PET-OMat-S+D3(BJ) (machine-learned potential) run on orthorhombic YAgSTe (Pmm2, No. 25) (remark: without LO-TO splitting) finished: maximum zone-center phonon frequency (no LO-TO splitting) = 318 1/cm
RPBE run on NaCl-type LaP, under biaxial strain of +2.4% in the (001) plane, other dimensions fixed (remark: without LO-TO splitting) finished: maximum zone-center phonon frequency (no LO-TO splitting) = 165 1/cm
PBE run on CuPt-ordered In₀.₅Ga₀.₅As (R3m, No. 160), under biaxial strain of -1.5% in the (0001) plane (remark: without LO-TO splitting) finished: maximum zone-center phonon frequency (no LO-TO splitting) = 240 1/cm
PBEsol run on orthorhombic Ti₃MoN₄ (Cmmm, No. 65) (remark: without LO-TO splitting) finished: maximum zone-center phonon frequency (no LO-TO splitting) = 618 1/cm
rigid-ion Morse (force field) run on MgGeSi2O7 (C2) (remark: without LO-TO splitting) finished: maximum zone-center phonon frequency (no LO-TO splitting) = 975 1/cm
MACE-MPA-0 (machine-learned potential) run on trigonal ordered W₀.₅Mo₀.₅Al₅ (P312, No. 149) (remark: without LO-TO splitting) finished: maximum zone-center phonon frequency (no LO-TO splitting) = 325 1/cm
GFN1-xTB (tight binding) run on trigonal Ga₂AlAs₃ (P3m1, No. 156) (remark: without LO-TO splitting) finished: maximum zone-center phonon frequency (no LO-TO splitting) = 328 1/cm
rigid-ion Morse (force field) run on monoclinic ordered Mg₀.₂Zn₀.₈O (C2/m, No. 12) (remark: without LO-TO splitting) finished: maximum zone-center phonon frequency (no LO-TO splitting) = 669 1/cm